## CrSiTe$_{3}$ (space group R-3), sheet, 1 layer thick
PBE+D3(BJ) results
harmonic average of the effective mass of holes over crystal directions: 0.255 m₀
largest atomic spin magnetic moment: 2.829 μ_B

## LaOI (space group P4/nmm)
PBE+D3(BJ) results
harmonic average of the effective mass of holes over crystal directions: 0.648 m₀

## CsKAgSbCl6 (space group F-43m)
GGA-PBE results
harmonic average of the effective mass of holes over crystal directions: 0.367 m₀

## AlInO$_{3}$ (space group R3c)
WC results
remark: doubtful
harmonic average of the effective mass of holes over crystal directions: 2.727 m₀

## Sn$_{3}$S$_{2}$Se$_{4}$ (space group C2/m), sheet, 1 layer thick
PBE+D3(BJ) results
harmonic average of the effective mass of holes over crystal directions: 0.410 m₀

## LaNbN$_{2}$Cl$_{2}$ (space group R3m)
PBE+D3(BJ) results
remark: doubtful
harmonic average of the effective mass of holes over crystal directions: 3.210 m₀

## SnGe3AsS2Cl (space group Pm)
LDA results
harmonic average of the effective mass of holes over crystal directions: 0.676 m₀

## PbNCSCl (space group P2$_{1}$/m)
rev-vdW-DF2 results
remark: doubtful
harmonic average of the effective mass of holes over crystal directions: 0.974 m₀

## brucite-type CdH$_{2}$O$_{2}$, sheet, 3L
optB88-vdW results
remark: doubtful
harmonic average of the effective mass of holes over crystal directions: 1.115 m₀

## KRb₂Bi (space group F4̄3m, no. 216)
LDA results
harmonic average of the effective mass of holes over crystal directions: 0.707 m₀
modulus of rigidity (Hill average): 7.71 GPa
VRH Young's modulus: 19.58 GPa
max. Γ phonon freq. (computed cell): 104.2 cm-1
Poisson's ratio (Hill): 0.269

## Hf$_{2}$TiSnS$_{8}$ (space group Cm)
r²SCAN results
harmonic average of the effective mass of holes over crystal directions: 0.651 m₀

## WMoSe$_{4}$ (space group Pmma)
r2SCAN+rVV10 results
harmonic average of the effective mass of holes over crystal directions: 0.842 m₀

## scheelite-type PbWO$_{4}$ (space group I4$_{1}$/a)
GGA-PBEsol results
harmonic average of the effective mass of holes over crystal directions: 1.395 m₀

## RbNaS3 (space group Cmc21)
GGA-PBEsol results
harmonic average of the effective mass of holes over crystal directions: 2.622 m₀
modulus of rigidity (Hill average): 9.58 GPa
VRH Young's modulus: 24.40 GPa
max. Γ phonon freq. (computed cell): 467.3 cm-1
Poisson's ratio (Hill): 0.274
longitudinal wave velocity of the polycrystalline aggregate: 3.491 km s⁻¹

## Mo$_{3}$S$_{4}$Se$_{2}$ (space group Cm), sheet, 2L
LDA results
harmonic average of the effective mass of holes over crystal directions: 0.927 m₀

## SnPt$_{2}$S$_{6}$ (space group C2/m)
rev-vdW-DF2 results
remark: doubtful
harmonic average of the effective mass of holes over crystal directions: 1.433 m₀

## In2Al3Sb5 (space group Imm2)
r²SCAN results
harmonic average of the effective mass of holes over crystal directions: 0.294 m₀

## GeSiO$_{3}$ (space group R-3), sheet, 1 layer thick
rev-vdW-DF2 results
harmonic average of the effective mass of holes over crystal directions: 1.716 m₀

## Na$_{8}$TeSeO$_{10}$ (space group P1)
GGA-PBE results
remark: doubtful
harmonic average of the effective mass of holes over crystal directions: 8.486 m₀

## K$_{2}$Mg$_{2}$SbAs (space group Imma)
r²SCAN results
remark: doubtful
harmonic average of the effective mass of holes over crystal directions: 0.625 m₀

## LaLuY$_{2}$O$_{6}$ (space group P3m1)
GGA-PBE results
harmonic average of the effective mass of holes over crystal directions: 1.216 m₀

## SiGe$_{3}$N$_{4}$O$_{2}$ (space group P1)
GGA-PBE results
harmonic average of the effective mass of holes over crystal directions: 1.626 m₀
modulus of rigidity (Hill average): 61.51 GPa
VRH Young's modulus: 149.2 GPa
max. Γ phonon freq. (computed cell): 936.8 cm-1
mixing enthalpy with respect to Imm2 Ge$_{2}$N$_{2}$O and Imm2 Si$_{2}$N$_{2}$O: 6.641 meV atom⁻¹
Poisson's ratio (Hill): 0.213

## In$_{4}$AlP$_{2}$As$_{3}$ (space group C2)
GGA-PBE results
harmonic average of the effective mass of holes over crystal directions: 0.118 m₀

## HfZrO$_{4}$ (space group C2/m)
PBE+D3(BJ) results
remark: doubtful
harmonic average of the effective mass of holes over crystal directions: 2.561 m₀